First-principles data

Mg3RhPt2In3 [P31m], neutral Mg-on-In antisite, 54-atom cell by SCAN+rVV10 -> density of states within about 0.4 eV of the Fermi level 0.404 states/eV per atom
SrCa2Zn9 [C2/m, no. 12] by r2SCAN+D3(BJ)-ATM -> density of states within about 0.4 eV of the Fermi level 0.388 states/eV per atom
Sr2PtAl [R3m, no. 160] by r²SCAN -> density of states within about 0.4 eV of the Fermi level 0.772 states/eV per atom
fcc cobalt, Cd at a substitutional site, 1 out of 27 by HSE06 -> density of states within about 0.4 eV of the Fermi level 0.304 states/eV per atom, spin polarisation near the Fermi level -50.72 %, net spin moment of the cell 48.86 μB, largest spin moment on one atom 2.052 μB